Calculated properties

(Ga, Ta):Hf0.5Zr0.5O2, antipolar orthorhombic Pbca, Ga/(all cations) = 6.25%, Ta/(all cations) = 6.25%, stress-free, one quasi-random Hf14Zr14Ga2Ta2O64 cell | PBEsol (remark: not checked against measurements) | energy relative to the polar Pca21 phase: 0.7 meV per formula unit
(Ca, Mo):HfO2, antipolar orthorhombic Pbca, Ca/(all cations) = 6.25%, Mo/(all cations) = 6.25%, stress-free, one quasi-random Hf28Ca2Mo2O64 cell | PBEsol (remark: not checked against measurements) | energy relative to the polar Pca21 phase: -12.4 meV per formula unit
Al-substituted Pbca Hf0.5Zr0.5O2 (antipolar orthorhombic), Al/(all cations) = 18.8%, compensating O vacancy site fraction = 4.69%, stress-free, one quasi-random Hf13Zr13Al6O61 cell | r2SCAN (remark: not checked against measurements) | energy relative to the polar Pca21 phase: 3.0 meV per formula unit
Hf0.5Zr0.5O2 with the monoclinic P21/c structure, Fe acceptors on 12.5% of the cation sublattice, O-site vacancies (3.12%) providing charge compensation, stress-free, one quasi-random Hf14Zr14Fe4O62 cell | r2SCAN (remark: not checked against measurements) | energy relative to the polar Pca21 phase: -51.3 meV per formula unit
t-Hf0.5Zr0.5O2 (space group P42/nmc) co-doped with 12.5% La and 6.25% Si on cation sites plus 3.12% compensating V_O per O site, stress-free, one quasi-random Hf13Zr13La4Si2O62 cell | r²SCAN+rVV10 (remark: this method missed its lab check; the tetragonal cell is distorted, and is tetragonal only on average) | energy relative to the polar Pca21 phase: -48.7 meV per formula unit
ZrO2 with the monoclinic P21/c structure, Yb acceptors on 18.8% of the cation sublattice, O-site vacancies (4.69%) providing charge compensation, stress-free, one quasi-random Zr26Yb6O61 cell | r²SCAN+rVV10 (remark: not checked against measurements; the polar phase is strongly distorted; the monoclinic phase is strongly distorted) | energy relative to the polar Pca21 phase: -9.5 meV per formula unit
antipolar orthorhombic (Pbca) Hf0.5Zr0.5O2 with Ge on 3.12% of the cation sites and uncompensated vacancies on 3.12% of the O sites, stress-free, one quasi-random Zr16Hf15GeO62 cell | LDA (remark: not checked against measurements) | energy relative to the polar Pca21 phase: -7.1 meV per formula unit
Lu-Nb co-doped m-HfO2 (P21/c), 12.5 cat% Lu and 12.5 cat% Nb, stress-free, one quasi-random Hf24Lu4Nb4O64 cell | LDA (remark: not checked against measurements) | energy relative to the polar Pca21 phase: -37.4 meV per formula unit
Si-substituted ZrO2 in the antipolar orthorhombic Pbca structure (6.25% of cation sites) with uncompensated vacancies on 3.12% of the O sublattice, stress-free, one quasi-random Zr30Si2O62 cell | HSE06 on r²SCAN+rVV10 geometries (remark: not checked against measurements) | energy relative to the polar Pca21 phase: 28.2 meV per formula unit
monoclinic (P21/c) Hf0.5Zr0.5O2 with Gd on 6.25% of the cation sites and F on 3.12% of the anion sites, stress-free, one quasi-random Hf15Zr15Gd2O62F2 cell | PBEsol (remark: not checked against measurements) | energy relative to the polar Pca21 phase: -46.8 meV per formula unit
O-deficient monoclinic HfO2 (P21/c) with 6.25% of O sites vacant and uncompensated, stress-free, Hf32O60 cell | PBEsol (remark: not checked against measurements) | energy relative to the polar Pca21 phase: -47.5 meV per formula unit
Ce:HfO2 in the non-polar Pbcn phase, 3.12% Ce on cation sites, stress-free, one quasi-random Hf31CeO64 cell | LDA (remark: not checked against measurements) | energy relative to the polar Pca21 phase: 121.9 meV per formula unit
Zr:HfO2, tetragonal P42/nmc, 50% cation-site substitution, dopants ordered into adjacent cation planes in turn perpendicular to the polar-phase c axis, stress-free, Hf16Zr16O64 cell | r2SCAN (remark: the same calculation in r2SCAN+rVV10 missed its lab check) | energy relative to the polar Pca21 phase: 56.5 meV per formula unit
tetragonal (P42/nmc) Hf0.5Zr0.5O2 with Ga on 12.5% of the cation sites and Nb on 12.5% of the cation sites, stress-free, one quasi-random Hf12Zr12Ga4Nb4O64 cell | r2SCAN (remark: the same calculation in r2SCAN+rVV10 missed its lab check; the tetragonal cell is distorted, and is tetragonal only on average) | energy relative to the polar Pca21 phase: -16.7 meV per formula unit
tetragonal ZrO2:Si (P42/nmc, Si at 6.25% of cations), stress-free, one quasi-random Zr30Si2O64 cell | r²SCAN+rVV10 (remark: this method missed its lab check) | energy relative to the polar Pca21 phase: -41.4 meV per formula unit
t-HfO2 (space group P42/nmc) co-doped with 6.25% La and 6.25% Al on cation sites plus 3.12% compensating V_O per O site, stress-free, one quasi-random Hf28La2Al2O62 cell | HSE06 on r²SCAN+rVV10 geometries (remark: the same calculation in r2SCAN+rVV10 missed its lab check; the polar phase is strongly distorted; the tetragonal cell is distorted, and is tetragonal only on average) | energy relative to the polar Pca21 phase: -37.9 meV per formula unit
t-ZrO2:Co (P42/nmc) with 3.12% Co on the cation sublattice and 1.56% charge-compensating V_O on the O sublattice, stress-free, one quasi-random Zr31CoO63 cell | LDA (remark: the same calculation in r2SCAN+rVV10 missed its lab check) | energy relative to the polar Pca21 phase: -1.3 meV per formula unit
Hf0.5Zr0.5O2 with the monoclinic P21/c structure, Zn acceptors on 3.12% of the cation sublattice, O-site vacancies (1.56%) providing charge compensation, stress-free, one quasi-random Zr16Hf15ZnO63 cell | PBEsol (remark: not checked against measurements) | energy relative to the polar Pca21 phase: -54.5 meV per formula unit
Pbcn Hf0.5Zr0.5O2 with Ge on 3.12% of cation sites and uncompensated O vacancies on 1.56% of O sites, stress-free, one quasi-random Zr16Hf15GeO63 cell | r2SCAN (remark: not checked against measurements) | energy relative to the polar Pca21 phase: 58.5 meV per formula unit
tetragonal (P42/nmc) HfO2 co-doped with 12.5 at.% Gd and 12.5 at.% Ta (cation basis), stress-free, one quasi-random Hf24Gd4Ta4O64 cell | LDA (remark: the same calculation in r2SCAN+rVV10 missed its lab check) | energy relative to the polar Pca21 phase: 5.5 meV per formula unit
Sn-substituted Hf0.5Zr0.5O2 in the antipolar orthorhombic Pbca structure (6.25% of cation sites) with uncompensated vacancies on 3.12% of the O sublattice, stress-free, one quasi-random Hf15Zr15Sn2O62 cell | PBEsol (remark: not checked against measurements) | energy relative to the polar Pca21 phase: -10.0 meV per formula unit
monoclinic (P21/c) HfO2 with Ga on 12.5% of the cation sites and Nb on 12.5% of the cation sites, stress-free, one quasi-random Hf24Ga4Nb4O64 cell | r2SCAN (remark: not checked against measurements) | energy relative to the polar Pca21 phase: -58.2 meV per formula unit
aluminum- and fluorine-doped tetragonal Hf0.5Zr0.5O2 (space group P42/nmc) with Al on 12.5% of the cation sites and F on 6.25% of the anion sites, stress-free, one quasi-random Hf14Zr14Al4O60F4 cell | PBEsol (remark: the same calculation in r2SCAN+rVV10 missed its lab check; a more distorted form of the stress-free polar phase is lower; the tetragonal cell is distorted, and is tetragonal only on average) | energy relative to the polar Pca21 phase: -20.8 meV per formula unit
tetragonal (P42/nmc) Hf0.5Zr0.5O2 with Sr on 9.38% of the cation sites and compensating vacancies on 4.69% of the O sites, stress-free, one quasi-random Zr15Hf14Sr3O61 cell | HSE06 on r²SCAN+rVV10 geometries (remark: the same calculation in r2SCAN+rVV10 missed its lab check; the tetragonal cell is distorted, and is tetragonal only on average; nearer to cubic than to tetragonal) | energy relative to the polar Pca21 phase: -40.9 meV per formula unit